Calculated properties

CoV (Pm-3m) (+0.5% uniaxial strain along [110]) was studied in CHGNet 0.3.0 (machine-learned potential), where its strain energy equals -0.473 meV atom⁻¹ and its uniaxial stress (+ tensile, − compressive) equals -1.595 GPa.

Within PET-OMat-S (machine-learned potential), ordered Sn₀.₄Ge₀.₆Se₀.₄Te₀.₆ (Imm2, orthorhombic) (+3% [001] uniaxial strain, lateral dimensions fixed) is found to have a strain energy of 2.762 meV atom⁻¹ and a uniaxial stress (+ tensile, − compressive) of 0.969 GPa.

Within DFT-PBEsol, Cu₃Fe₇Ni₂Pd₂ (P4mm, tetragonal) is found to have a formation energy per atom of 0.1 eV/atom.

Within HSE06+D3(BJ), C₁₀H₁₂Cl₂AgN₄O₂ (P-1, triclinic) (remark: doubtful: it includes the strain energy of another functional's geometry) is found to have a formation energy per atom of -0.2 eV/atom.

Within DFT-HSE06, LaAlO (P4/nmm, tetragonal) ((001)-plane biaxial strain: +2%) is found to have a calculated energy band gap of 0.0 eV.

Within DFT-PBEsol, triple perovskite barium cobalt niobate (+6.75% shear, axes [0001] and [11-20]) is found to have a mean nearest-neighbour distance of 2.125 Å, a minimum first-shell distance around Nb of 1.920 Å and a distance from Nb to its farthest first-shell neighbor of 2.109 Å.

MnAg₉Au₂ (P4/mmm, tetragonal) was studied in PBEsol+SOC, where its D(E) averaged from about 0.4 eV below to about 0.4 eV above EF equals 0.362 states/eV per atom, its largest local magnetic moment (spin contribution) equals 3.973 Bohr magnetons and its maximum absolute local orbital moment equals 0.005 Bohr magnetons.

CdBH₅ (C2/c, monoclinic) ((001)-plane biaxial strain: -1%) was studied in DFT-HSE06, where its a equals 6.686 Å, its b-axis length equals 7.320 Å, its cell parameter along the c axis equals 6.660 Å, its D_calc equals 2.948 g/cm3, its mean nearest-neighbour distance equals 1.401 Å and its minimum first-shell distance around Cd equals 1.836 Å.

Pd₃Se₂ (R32, rhombohedral) was studied in SevenNet-l3i5 (machine-learned potential), where its formation energy per atom equals -0.3 eV/atom.

Zr₆CuBi₂ (P-62m, hexagonal) was studied in SevenNet-0 (machine-learned potential), where its formation energy per atom equals -0.3 eV/atom.

Within DFT (LDA), C₁₀H₁₀Br₂N₂Pd (C2/m, monoclinic) is found to have a calculated minimum direct band gap of 2.033 eV.

Within DFT-r2SCAN, Ag2Se3 (Immm) is found to have a volume of 23 Å^3/atom.

Within DFT-r2SCAN, Ni₂Co₃Cu₃Al₂ (Pm, monoclinic) is found to have a calculated energy band gap of 0.0 eV.

ordered NiS₀.₅Se₀.₅ (Cmmm, orthorhombic) was studied in PBEsol+DMFT, where its largest screened d-shell local moment in the paramagnetic phase equals 0.367 Bohr magnetons, its maximum instantaneous local moment of a d shell equals 1.048 Bohr magnetons and its mass enhancement m*/m equals 1.768.

CoNi₅ (C2/m, monoclinic) ((001)-plane biaxial strain: +1%) was studied in PBEsol+DMFT, where its largest screened d-shell local moment in the paramagnetic phase equals 1.319 Bohr magnetons, its maximum instantaneous local moment of a d shell equals 1.769 Bohr magnetons and its mass enhancement m*/m equals 2.592.

Within GFN1-xTB (tight binding), a 2D sheet of ordered W₀.₅Mo₀.₅S₁.₅Se₀.₅ (uniaxially strained in-plane by -1%, normal to a shortest lattice vector) (remark: doubtful) is found to have a hole conductivity effective mass (directional harmonic mean) of 0.845 m_0.

Within DFT-r2SCAN, BaLa₂FeO₆ (R-3, rhombohedral) (keeping the BaSc₂FeO₆ lattice) is found to have a mean nearest-neighbour distance of 1.985 Å and a mean bond length between the La site and its 6 nearest neighbours of 2.486 Å.

Within DFT-PBEsol, BaRu2SiP (I4mm) (-2% uniaxial strain along [001]) is found to have a volume of 19 Å^3/atom.

SrFe₂Se₄ (I4/m, tetragonal) was studied in PBEsol+SOC, where its D(E) averaged from about 0.2 eV below to about 0.2 eV above EF equals 0.710 states/eV per atom, its largest local magnetic moment (spin contribution) equals 0.445 Bohr magnetons and its maximum absolute local orbital moment equals 0.046 Bohr magnetons.

Within DFT-HSE06, AgMg₅ (I4/mcm, tetragonal) (keeping the AgIn₅ lattice) is found to have a D(E) averaged from about 0.4 eV below to about 0.4 eV above EF of 0.362 states/eV per atom.

chalcopyrite silver aluminum diselenide (I-42d, tetragonal) (under uniaxial strain of -0.5% in the [001] direction) was studied in DFT-HSE06, where its strong optical absorption onset E_onset at 10 μm⁻¹ equals 3.857 eV, its spectral reflectance at 589 nm equals 18.45 %, its refractive index at 589 nm equals 2.506, its optical extinction coefficient at a wavelength of 589 nm equals 0.000, its refractive index at 193 nm equals 2.402 and its optical extinction coefficient at a wavelength of 193 nm equals 1.626. Experimentally, unstrained AgAlSe2 (chalcopyrite, I-42d) has a refractive index of 2.47.

Within optB88-vdW, RhBiSe (P2₁3, cubic) (pressurized to 3 GPa) (remark: doubtful: the gap is so narrow that the bands may be inverted) is found to have a hole conductivity effective mass (directional harmonic mean) of 0.322 m_0.

Within EAM (force field), Au9CuNi2 (Cmmm) is found to have a B0 of 153 GPa.

Sr2Mn4SnSi3 (Amm2) was studied in PET-OMat-S (machine-learned potential), where its volume equals 19 Å^3/atom.